DFT results

Pt₂IrO₆ in C2/m, at 300 K
functional: r2SCAN+rVV10
median v_g (heat carriers, highest-κ direction): 3.7 km/s
median relaxation time of heat-carrying phonons along the highest-κ direction: 38 ps

Gd2O2Te in I4/mmm, at 600 K
functional: r2SCAN
median phonon group velocity (heat-carrying modes, minimum-κ direction): 1.8 km/s
median lifetime of phonons carrying heat along the worst-conducting direction: 4.3 ps

Tl2B2Se7 in C2/c, at 600 K
functional: r2SCAN+rVV10
median v_g (heat carriers, highest-κ direction): 1.1 km/s
median relaxation time of heat-carrying phonons along the highest-κ direction: 3.9 ps

RbYS₄ in P4/nbm, at 300 K
functional: r2SCAN
median v_g (heat carriers, highest-κ direction): 1.9 km/s
median relaxation time of heat-carrying phonons along the highest-κ direction: 5.3 ps

BaNiO₂ in Cmcm, at 600 K
functional: r2SCAN+U
median phonon group velocity (heat-carrying modes, minimum-κ direction): 1.9 km/s
median lifetime of phonons carrying heat along the worst-conducting direction: 1.4 ps

Mg₂In₂Se₄S in P3̄m1, at 300 K
functional: r2SCAN+rVV10
median phonon group velocity (heat-carrying modes, minimum-κ direction): 1.4 km/s
median lifetime of phonons carrying heat along the worst-conducting direction: 45 ps

alpha-SeO₂, at 300 K
functional: r2SCAN+rVV10
median v_g (heat carriers, highest-κ direction): 2.6 km/s
median relaxation time of heat-carrying phonons along the highest-κ direction: 1.7 ps

NiMnS₄ in C2/m, at 300 K
functional: r2SCAN+rVV10
median v_g (heat carriers, highest-κ direction): 2.9 km/s
median relaxation time of heat-carrying phonons along the highest-κ direction: 20 ps

AgScTe₂O₈ in Cmmm, at 600 K
functional: r2SCAN
median v_g (heat carriers, highest-κ direction): 2.7 km/s
median relaxation time of heat-carrying phonons along the highest-κ direction: 1.4 ps

SrCaZnSbP in Cmc21, at 600 K
functional: r2SCAN+rVV10
median v_g (heat carriers, highest-κ direction): 1.5 km/s
median relaxation time of heat-carrying phonons along the highest-κ direction: 3.4 ps

Sr₂AlSbTe₅ in Cmc2₁, at 300 K
functional: r2SCAN+rVV10
median v_g (heat carriers, highest-κ direction): 1.1 km/s
median relaxation time of heat-carrying phonons along the highest-κ direction: 6.1 ps

Sr₂Bi₂O₂S₃ in C2/m, at 300 K
functional: r2SCAN
median v_g (heat carriers, highest-κ direction): 1.5 km/s
median relaxation time of heat-carrying phonons along the highest-κ direction: 3.2 ps

ordered W₀.₅Mo₀.₅SeS in P3m1, at 600 K
functional: r2SCAN+rVV10
median phonon group velocity (heat-carrying modes, minimum-κ direction): 1.4 km/s
median lifetime of phonons carrying heat along the worst-conducting direction: 61 ps

Ca₃BCNCl₂ in Pnma, at 300 K
functional: r2SCAN
median v_g (heat carriers, highest-κ direction): 2.1 km/s
median relaxation time of heat-carrying phonons along the highest-κ direction: 3.8 ps

MgSiO₃ in Pbcn, at 300 K
functional: r2SCAN
median v_g (heat carriers, highest-κ direction): 3.7 km/s
median relaxation time of heat-carrying phonons along the highest-κ direction: 2.3 ps

YCuO₃ in Pnma, at 600 K
functional: r2SCAN
median phonon group velocity (heat-carrying modes, minimum-κ direction): 2.2 km/s
median lifetime of phonons carrying heat along the worst-conducting direction: 5.7 ps

BaGeTeO6 in P-6c2, at 300 K
functional: r2SCAN
median phonon group velocity (heat-carrying modes, minimum-κ direction): 2.1 km/s
median lifetime of phonons carrying heat along the worst-conducting direction: 22 ps

In₅As₃S₃ in Pmm2, at 300 K
functional: r2SCAN+rVV10
median phonon group velocity (heat-carrying modes, minimum-κ direction): 1.4 km/s
median lifetime of phonons carrying heat along the worst-conducting direction: 46 ps

YCuZnP2 in P3m1, at 600 K
functional: r2SCAN
median phonon group velocity (heat-carrying modes, minimum-κ direction): 2.1 km/s
median lifetime of phonons carrying heat along the worst-conducting direction: 7.6 ps

BiScS₂ in P1, at 300 K
functional: r2SCAN+rVV10
median phonon group velocity (heat-carrying modes, minimum-κ direction): 1.5 km/s
median lifetime of phonons carrying heat along the worst-conducting direction: 3.8 ps

patronite VS₄ in C2/c, at 300 K
functional: r2SCAN+rVV10
median v_g (heat carriers, highest-κ direction): 3.6 km/s
median relaxation time of heat-carrying phonons along the highest-κ direction: 9.8 ps

Y2CBr2 in R-3m, at 600 K
functional: r2SCAN+rVV10
median v_g (heat carriers, highest-κ direction): 2.2 km/s
median relaxation time of heat-carrying phonons along the highest-κ direction: 5.2 ps

CsP7 in Pbcm, at 600 K
functional: r2SCAN+rVV10
median v_g (heat carriers, highest-κ direction): 1.3 km/s
median relaxation time of heat-carrying phonons along the highest-κ direction: 1.6 ps

BaZnB₂O₅ in C2, at 300 K
functional: r2SCAN
median phonon group velocity (heat-carrying modes, minimum-κ direction): 1.7 km/s
median lifetime of phonons carrying heat along the worst-conducting direction: 8.3 ps